Calculated properties

| formula | symmetry | theory | remark | result |
|---|---|---|---|---|
| Pd2Au3Ga2 | C2/m | r2SCAN | - | principal EFG component Vzz at the Pd site -4.77 ×10²¹ V/m²; Pd-site field-gradient asymmetry parameter 0.36; magnitude of the Pd quadrupole coupling constant 76.2 MHz; highest Pd NQR frequency 22.3 MHz; principal EFG component Vzz at the Ga site 5.53 ×10²¹ V/m²; Ga-site field-gradient asymmetry parameter 0.14 |
| orthorhombic SnScAuSeS2 | Cmcm, #63 | HSE06 | - | calculated direct gap Eg^dir 1.75 eV; bandgap calculated with spin–orbit coupling (SOC) 0.68 eV; calculated Eg^dir (with SOC) 1.67 eV |
| PmSI | R-3m | r2SCAN+rVV10 shifted to the HSE06 gap | 4f levels left out | optical absorption edge at 1 μm⁻¹ (direct transitions only) 3.62 eV; calculated absorption onset relative to the band gap 0.34 eV; optical absorption edge at 10 μm⁻¹ (direct transitions only) 4.18 eV; α_direct at λ = 589 nm 0.00 per μm; ideal solar cell efficiency η (thickness L = 0.5 μm, direct absorption) 0.7 % |
| Ag7NbS6 | Pc | r2SCAN | - | elastic stiffness constant C11 38.3 GPa; elastic stiffness constant C12 24.2 GPa; elastic stiffness constant C13 22.5 GPa; elastic stiffness constant C22 53.0 GPa; elastic stiffness constant C23 19.6 GPa; elastic stiffness constant C33 38.2 GPa |
| hexagonal Sn3Tl5Cl12 | P-62m, #189 | r2SCAN+rVV10 | - | minimum Sn–Cl interatomic distance 2.74 angstrom; minimum Tl–Cl interatomic distance 3.10 angstrom |
| triclinic WPb2F8 | P-1, #2 | r2SCAN+U+rVV10 | - | number of 2p electrons per fluorine atom in filled states 5.6; occupied F 2p band centre relative to the VBM -4.70 eV |
| Au2PdGa | Fmmm | r2SCAN | - | cell volume per atom 16.3 Å³/atom |
| monoclinic Pt3PdB2 | Pm, #6 | r2SCAN | - | DOS at the Fermi level 0.21 per eV per atom |
| Ca2Mg2Bi3 | C2/m | r2SCAN+rVV10 shifted to the HSE06 gap | - | long-wavelength refractive index 3.65; high-frequency dielectric constant ε∞ 13.3; index of refraction n for 589 nm light 3.98; optical anisotropy Δn in the long-wavelength limit 0.505; birefringence at 589 nm 0.437; optical absorption edge at 1 μm⁻¹ (direct transitions only) 0.81 eV |
| rhombohedral ScZn3Na2F12 | R-3m, #166 | r2SCAN | - | spontaneous magnetization 0.025 T; spin polarization ratio at the Fermi level -24 % |
| tetragonal NiMo4Ta5 | P4/mmm, #123 | r2SCAN | - | minimum Ta–Ni interatomic distance 2.72 angstrom; minimum Ta–Mo interatomic distance 2.74 angstrom |
| rhombohedral Ga2ScRbCl6 | R3, #146 | r2SCAN+rVV10 | - | minimum Sc–Cl interatomic distance 2.46 angstrom; minimum Ga–Cl interatomic distance 2.89 angstrom; minimum Rb–Cl interatomic distance 3.14 angstrom |
| tetragonal Al4ZnSr2Si3 | P-4m2, #115 | r2SCAN | - | Sr 4d projected DOS at the Fermi level (states/eV per Sr atom) 0.22; Zn 3d projected DOS at the Fermi level (states/eV per Zn atom) 0.008; Al 3p projected DOS at the Fermi level (states/eV per Al atom) 0.20; Si 3p projected DOS at the Fermi level (states/eV per Si atom) 0.095 |
| Ba2MgPuS5 | Cmc21 | r2SCAN+rVV10 | - | electron effective mass m* 11.00 m₀ |
| MoPd6Au | P4/mmm | r2SCAN | - | plasma energy ħω_p 3.37 eV; square root of the mean-square Fermi velocity 3.90 ×10⁵ m/s; ρ·λ 19.1 ×10⁻¹⁶ Ω m²; smallest intraband plasma frequency 1.97 eV; highest plasma frequency ωp in any direction 3.89 eV; resistivity scaling figure of merit ρλ for the best axis 14.2 ×10⁻¹⁶ Ω m² |
| La2RhPtGe4 | Amm2 | r2SCAN | - | absorption cross section per unit volume of a small sphere in water from 400 to 700 nm 18 μm²/μm³; absorption cross section per unit volume of a small sphere in water from 700 to 1350 nm 7.1 μm²/μm³ |
| ScNiCuSn | F-43m | r2SCAN | - | minimum Ni–Sn interatomic distance 2.72 angstrom; minimum Sc–Cu interatomic distance 2.72 angstrom; minimum Sc–Ni interatomic distance 2.72 angstrom |
| monoclinic silver dimolybdate | C2/m, #12 | r2SCAN | - | mean atoms-in-molecules (AIM) basin volume for Ag 19.5 Å3; mean atoms-in-molecules (AIM) basin volume for Mo 11.0 Å3; mean atoms-in-molecules (AIM) basin volume for O 16.0 Å3 |
| monoclinic MgAgNa2F6 | P21/c, #14 | r2SCAN | - | cell volume per atom 12.5 Å³/atom |
| monoclinic Bi5Pd2 | C2/c, #15 | r2SCAN+rVV10 | - | DOS at the Fermi level 0.45 per eV per atom |
| monoclinic Sn2ZnSr | P21/m, #11 | r2SCAN | - | magnitude of the Zn quadrupole coupling constant 7.71 MHz; highest Zn NQR frequency 2.10 MHz |
| Cs3InAs2 | Ibam | r2SCAN+rVV10 | - | minimum In–As interatomic distance 2.74 angstrom; minimum Cs–As interatomic distance 3.57 angstrom |
| C13H10ClN3O3 | P-1 | r2SCAN+rVV10 | - | electron effective mass m* 6.40 m₀ |
| orthorhombic gallium vanadate | Cmcm, #63 | HSE06 | - | calculated direct gap Eg^dir 4.85 eV; bandgap calculated with spin–orbit coupling (SOC) 4.76 eV |